Compound  Space group  System  Theory  Remark  Work function [eV]
hexagonal Au1 Ge2 In3 Sr3(10-10) surface  P-62m, #189  slab thickness = 13.0 Å  vdW-DF3-opt2  -  3.1
NbRh  P21/m  (010) surface, 9.1 Å film  LDA  -  4.8
In5Ge  Cmmm  (100) surface, 10.6 Å film  BEEF-vdW  -  4.0
tetragonal Nb2 Si2 Ti1(101) surface  P4/mbm, #127  slab thickness = 9.2 Å  r²SCAN  -  3.8
tetragonal Cr1 Ir5(110) surface  P4/mmm, #123  slab thickness = 3.8 Å  HISS  -  5.6
BaCaZn  P4/nmm  (110) surface, 10.9 Å film  HSEsol  -  2.6
tetragonal Au2 Mg1 Mn1(110) surface  P4/mmm, #123  slab thickness = 4.5 Å  BLYP  -  3.4
tetragonal Co1 Rh1 Si2 Sr1(100) surface  I-4m2, #119  slab thickness = 8.0 Å  r²SCAN  -  3.9
ZrCd  P4/nmm  (101) surface, 8.7 Å film  LDA  -  3.9
Mg4In5Ga  P4/mmm  (110) surface, 9.1 Å film  LDA  -  4.2
cubic Al1 Co1 Hf1 Ir1(110) surface  F-43m, #216  slab thickness = 4.3 Å  HSE06  doubtful  4.0
monoclinic Co1 Ga3 Hf3(001) surface  C2/m, #12  slab thickness = 12.4 Å  r²SCAN+rVV10  -  4.2